First-principles data

amorphous InGaZnO₄ cooled from the melt at 3 K/ps, In atom (neighbours O at 2.08, 2.08, 2.15 and 2.20 Å; H at 1.82 Å; nearest metal In at 3.17 Å; 1.82 Å from the defect) at interstitial H (charge -1; as H on metal; nearest metals In at 1.8 Å, Ga at 2.7 Å, Zn at 2.9 Å, Ga at 2.9 Å and In at 2.9 Å) by HSE06 ΔSCF on r2SCAN geometries (remark: not checked against measurements; a learned potential made the glass; usually not the lowest form at this charge; includes a lasting rearrangement of the glass; without the cell's charged background, about 0.2 eV higher per unit of positive charge) → In 3d core-level binding energy shift relative to the In average in the defect-free film -0.29 eV
amorphous In₂O₃ (a-In₂O₃), In atom (neighbours O at 2.02, 2.11, 2.16, 2.20 and 2.47 Å; nearest metal In at 3.12 Å; 2.2 Å from the defect) at an O vacancy (charge +2; the missing O was bonded to 4 In; nearest metals In at 2.2 Å, In at 2.5 Å, In at 2.9 Å, In at 3.0 Å and In at 3.6 Å) by HSE06 ΔSCF on r2SCAN geometries (remark: not checked against measurements; a learned potential made the glass; without the cell's charged background, about 0.2 eV higher per unit of positive charge) → In 3d core-level binding energy shift relative to the In average in the defect-free film 0.90 eV
In-Ga-Zn oxide (amorphous, 4:2:3 metal atomic ratio), In atom (neighbours O at 2.08, 2.13, 2.14, 2.16 and 2.18 Å; nearest metal In at 3.24 Å; 2.47 Å from the defect) at an O vacancy (charge +2; the missing O was bonded to 1 In, 1 Ga and 2 Zn; nearest metals Zn at 2.1 Å, In at 2.5 Å, Ga at 2.6 Å, Zn at 2.7 Å and Zn at 3.5 Å) by r2SCAN ΔSCF (remark: not checked against measurements; a learned potential made the glass; includes a lasting rearrangement of the glass; without the cell's charged background, about 0.2 eV higher per unit of positive charge) → In 3d core-level binding energy shift relative to the In average in the defect-free film 0.36 eV
In-Ga-Zn oxide (amorphous, 2:1:2 metal atomic ratio), In atom (neighbours O at 2.14, 2.16, 2.16, 2.23 and 2.27 Å; H at 1.92 Å; nearest metal Zn at 3.08 Å; 1.92 Å from the defect) at an O vacancy holding one H (charge -1; as H on metal; the missing O was bonded to 2 In and 2 Zn; nearest metals Zn at 2.0 Å, In at 2.1 Å, In at 2.3 Å, Zn at 2.4 Å and Ga at 2.7 Å) by r2SCAN ΔSCF (remark: not checked against measurements; a learned potential made the glass; it may ionize in a larger cell; metals trap two of the electrons, and in HSE06 such forms are almost never as stable as charge +1; without the cell's charged background, about 0.2 eV higher per unit of positive charge) → In 3d core-level binding energy shift relative to the In average in the defect-free film 0.19 eV